First-principles data

Within harmonic transition-state theory on rev-vdW-DF2, AlHI2* → AlHI* + I* on Cu(111) (remark: this method missed its lab check on barriers; an adsorbate has partly split) is found to have a log10 k_b (s⁻¹ per site, unit coverages) at 300 °C of 11.9.

Within PBEsol on rescaled r2SCAN geometries, Au (gold) [Fm-3m] (remark: not checked against measurements) is found to have a bulk Sharvin conductance per unit area in the [110] direction at 300 K of 0.918 ×10¹⁵ S/m².

Al(CH3CH(CH2)CH3)3 adsorbed on Al/Co-terminated CoAl(110) was studied in detailed balance with unit sticking on optB88-vdW//rev-vdW-DF2 (remark: the same calculation in rev-vdW-DF2 missed its lab check on binding energies; some starts fell apart, so it may be short-lived), where its log10 k_des (s⁻¹) at 200 °C equals -1.0, its log10 k_des (s⁻¹) at 300 °C equals 2.5 and its log10 k_des (s⁻¹) at 400 °C equals 5.0.

Within r2SCAN, an O atom (bonded to 2 Ga and 1 Zn; 2.83 Å from the defect) at an O vacancy (charge +2; the missing O was bonded to 1 In, 2 Ga and 1 Zn; nearest metals Ga at 2.4 Å, Zn at 2.5 Å, In at 2.5 Å, Ga at 2.8 Å and Ga at 3.6 Å) in amorphous In-Ga-Zn oxide (In:Ga:Zn = 1:2:1) (remark: such values missed their lab check; a learned potential made the glass) is found to have a ¹⁷O QCC (C_Q) of 5.54 MHz and an electric field gradient asymmetry parameter of 0.44.

the m-HfO2(-111)-supported Ni_4 cluster (bare support) (most favorable lying-down configuration) was studied in r2SCAN+rVV10, where its shortest intracluster Ni–Ni distance equals 2.26 Å, its nearest-neighbour distance to surface O equals 1.88 Å, its cluster charge by Bader (QTAIM) partitioning equals 0.34 e, its net Hirshfeld spin moment of the cluster equals 0.0 μB and its E_adh (vs. isolated cluster at its as-adsorbed geometry, positive if bound) equals 5.71 eV.

an unsupported 5-cation-layer (111) slab cleaved from ferroelectric o-Hf0.5Zr0.5O2 (Pca21) (c-axis polarization, alternating hafnium and zirconium planes, HCl uptake of 1 per 45 Å² per side) was studied in r2SCAN on r2SCAN+rVV10 geometries (remark: not checked against measurements; includes the effect of the field from its faces' net charge), where its surface excess energy per unit area relative to the parent crystal and gaseous HCl at 0 K, averaged over both sides equals 0.772 J m-2, its excess energy over the bulk monoclinic (P21/c) polymorph and free HCl molecules at 0 K equals 273.4 meV per cation and its reaction energy per HCl taken up by the bare film (negative if exothermic) equals -1.817 eV.

gaseous RuFCl (name: chlorofluororuthenium) was studied in ωB97M-V without VV10//ωB97X-D3(BJ) (remark: not checked against measurements), where its electronic contribution to the mean static polarizability equals 7.10 Å³.

Cu migration by the interstitial mechanism in Ti [P63/mmc] was studied in optB86b-vdW on r2SCAN geometries (remark: not checked against measurements; activation energies built on it missed their lab check), where its activation energy for migration in three dimensions equals 0.27 eV.

Within r2SCAN-D4//ωB97X-D3(BJ), the process e⁻ + ZrCl(NH2)3 → ZrCl(NH2)2 + NH2⁻ (dissociative attachment, gas phase) (remark: not checked against measurements) is found to have a thermodynamic threshold energy at 0 K of 3.53 eV.

Interstitial As in Al7BN8 [Cm] (an ordered alloy) was studied in r2SCAN with HSE06 band edges (remark: a lower state may be missing; the host's gap may be too narrow), where its trap level E_t − E_v (−2/−1) equals 4.38 eV and its trap depth E_c − E_t (−2/−1) equals 0.71 eV.

the gas-phase reaction e + SnFBr3 → SnBr3 + F⁺ + 2e was studied in r2SCAN-D4//ωB97X-D3(BJ) (remark: not checked against measurements), where its thermodynamic threshold energy at 0 K equals 21.98 eV.

Within r2SCAN+rVV10, TiO2 in the rutile structure with Ge occupying 6 of the Ti sites in 8 formula units (one SQS supercell, lattice and ions fully relaxed) (remark: not checked against measurements) is found to have a formation energy from 0.25 rutile TiO2 and 0.75 rutile GeO2 of 72.4 meV per formula unit.

Within LAK ΔSCF on r2SCAN geometries, the metal atom (of those within 4 Å) whose 1s level changes most at an O vacancy (charge +2) in amorphous In-Ga-Zn oxide (In:Ga:Zn = 2:1:2) (remark: not checked against measurements; a learned potential made the glass; without the cell's charged background, about 0.2 eV higher per unit of positive charge; some sites include a lasting rearrangement of the glass) is found to have an avg. ΔBE(In 3d) (9 In sites, vs. mean In BE of the defect-free film) of 0.53 eV, a lower end of the range of In 3d binding-energy shifts ΔE_b at 9 In sites (zero at the In mean of the film without defects) of 0.13 eV, a maximum ΔE_B(In 3d) over 9 In-occupied sites, referenced to the mean for In in the defect-free film of 0.84 eV, an average In 3d binding energy shift of the 3 In atoms coordinated by 4 O, with respect to the In average in the defect-free film of 0.53 eV, an average In 3d binding energy shift of the 4 In atoms coordinated by 5 O, with respect to the In average in the defect-free film of 0.49 eV and an avg. ΔBE(Zn 2p) (5 Zn sites, vs. mean Zn BE of the defect-free film) of -0.04 eV.

H2 adsorbed on Ru(0001) surface with a full monolayer of hydrogen adsorbed at fcc sites (cell footprint 1.01 nm², gas pressure set to 10 Pa) was studied in transition-state theory on optB88-vdW//r2SCAN+rVV10 (remark: not checked against measurements), where its log10 of the equilibrium fractional coverage by the intact molecule at 250 °C, ignoring reactions equals -6.3.

An O atom (bonded to 2 Ga and 1 Zn at 1.82 to 2.00 Å) in amorphous In-Ga-Zn oxide (In:Ga:Zn = 1:3:2) (defect-free, quenched sample 3) was studied in LAK on r2SCAN geometries (remark: such values missed their lab check; a learned potential made the glass), where its ¹⁷O QCC (C_Q) equals 4.39 MHz.

Within rev-vdW-DF2, the (10-12) surface of VSi2 [P6222] (outer planes as cut: Si/VSi/V/VSi at depths of 0.0/0.4/0.8/1.2 Å) (remark: not checked against measurements) is found to have an E_surf (at mid-range chemical potentials) of 2.81 J m-2, an E_surf (Si-poor limit) of 2.75 J m-2 and an E_surf (Si-rich limit) of 2.86 J m-2.